DFT results

Q: What does rev-vdW-DF2 give for tetragonal MoZrO5 (P4/nmm, #129)?
A: The magnetization M is 0.00 Bohr magnetons per atom.

Task: estimate the DFT (r2SCAN) result for tetragonal Ni2USi2 (I4/mmm, #139).
Answer: magnetization M 0.00 Bohr magnetons per atom

Q: What does r²SCAN+U give for monoclinic V3AlO6F2 (Cm, #8) (remark: the magnetic order is undecided)?
A: The magnetization M is 0.33 Bohr magnetons per atom.

Task: estimate the r²SCAN+rVV10 result for cubic AlCu3Li7Ge4 (P-43m, #215).
Answer: magnetization M 0.00 Bohr magnetons per atom

Task: estimate the DFT (r2SCAN) result for monoclinic GaScS3 (Cc, #9).
Answer: magnetization M 0.00 Bohr magnetons per atom

Q: What does DFT (r2SCAN) give for CdB4N4 (P-6m2)?
A: The magnetization M is 0.00 Bohr magnetons per atom.

Q: What does DFT (r2SCAN) give for tetragonal Mo6Nb5Hf (P4/mmm, #123)?
A: The magnetization M is 0.00 Bohr magnetons per atom.

Q: What does HSE06+D3 give for 2H-CrS2?
A: The magnetization M is 0.00 Bohr magnetons per atom.